First-principles data

the gas-phase dissociative ionization e⁻ + SiMe2I2 → SiMeI2 + CH3⁺ + 2 e⁻ was studied in CCSD(T)//ωB97X-D3(BJ) (remark: not checked against measurements), where its thermochemical threshold energy at 0 K equals 13.57 eV.

Within HSE06 on r2SCAN geometries, an O atom (bonded to 1 Ga and 2 Zn at 1.81 to 1.98 Å) in a-InGaZnO4 (low density, 5.24 g/cc) (defect-free quenched configuration #6) (remark: such values missed their lab check; a learned potential made the glass) is found to have a quadrupole coupling C_Q of ¹⁷O of 5.57 MHz.

Within CCSD(T)//ωB97X-D3(BJ), gas-phase NH2⁺ formation via e⁻ + SiH(NH2)2 → SiH(NH2) + NH2⁺ + 2e⁻ (remark: not checked against measurements) is found to have a thermochemical threshold energy at 0 K of 13.86 eV.

Within rev-vdW-DF2, In-substituted Pd(111) (one host atom replaced in the top layer) (remark: this method missed its lab check on pure metals) is found to have a substitution energy (In taken from gaseous InH3 minus 3/2 H2, Pd returned to solid Pd) of -4.41 eV and a segregation energy (from the like site 4.5 Å deep, negative if this site is favored) of -0.38 eV.

few-layer MoSe2 (7 layers, AbA BcB CaC AbA BcB CaC AbA stacking order) (anion positions in capital letters, lowest atomic plane first) was studied in HSE06 on r2SCAN+rVV10 geometries (remark: not checked against measurements), where its calculated band gap equals 1.38 eV.

COS on the bare TiN(100) surface (adsorbed without dissociation, 0.86/nm²) was studied in rev-vdW-DF2 (remark: the same calculation in r2SCAN+rVV10 missed its lab check), where its adsorption energy (negative if bound) equals -1.27 eV.

The reaction O-H* + SiHCl3 → O-SiCl3* + H2 on a-Al2O3 with an OH site density of 7.2 sites/nm² (1.11 nm² slab cell, gas phase at 10 Pa) was studied in transition-state theory on rev-vdW-DF2//r2SCAN+rVV10 (remark: this method missed its lab check on sticking probabilities; a higher saddle may lie on the way; includes a surface proton's move; one patch of a glass that a learned potential made; other bonds change too; the slab has a lower form; with estimated vibrations), where its log10 of the net rate per site in s⁻¹, ignoring competing reactions (150 °C) equals 1.8, its log10 of the net rate per site in s⁻¹, ignoring competing reactions (250 °C) equals 1.3, its log10 of the net rate per site in s⁻¹, ignoring competing reactions (350 °C) equals 1.0 and its log10 of the net rate per site in s⁻¹, ignoring competing reactions (450 °C) equals 0.8.

breakdown of CCHC already adsorbed on ruthenium (10-15) into CHC* and adsorbed C was studied in optB88-vdW//rev-vdW-DF2 (remark: the same calculation in rev-vdW-DF2 missed its lab check), where its activation barrier from the adsorbed reactant equals 0.97 eV.

Within HISS, the N_Si defect in β-Si3N4 (total spin moment of 1 μB in the -4 charge state and 0 μB in the -5 charge state) (remark: one charge is never the lowest (negative U); the same atoms are lower as another defect; an unsure charge correction) is found to have a mass-weighted displacement ΔQ between the charge states (-4/-5) of 3.54 amu^½ Å and a largest displacement of an atom between the charge states (-4/-5) of 0.60 Å.

Within RPBE//rev-vdW-DF2, the surface reaction Ir(C2H5)F5_ads → IrF5_ads + C2H5_ads at the Al/Ir-terminated (110) surface of IrAl (remark: this method puts whole depositions too far uphill) is found to have a reaction energy (each species adsorbed separately) of -0.76 eV.

Within r2SCAN+rVV10, a surface Mo atom (bonded to H and 10 Mo, and to C and Al of the adsorbate; 0.1 Å above the adsorbate-free surface's top heavy atom; one of 3 alike) beside intact adsorbed AlEt3 on pristine molybdenum (110) substrate (coverage = 0.89/nm2) (remark: at best metastable, as a reacted form is lower) is found to have a bond length Mo-H of 2.08 Å, a shortest bond length Mo-Mo of 2.71 Å, a longest bond length Mo-Mo of 3.18 Å, a bond length Mo-C (to the adsorbate) of 2.57 Å and a bond length Mo-Al (to the adsorbate) of 2.69 Å.

the Σ49 (853)[-111] symmetric tilt grain boundary in fcc Al was studied in PBEsol + Landauer transport (remark: the same calculation in r2SCAN missed its lab check), where its specific resistance equals 0.325 fΩ m², its mean electron reflection probability equals 32.6 % and its Landauer conductance per area equals 1.001 ×10¹⁵ S/m².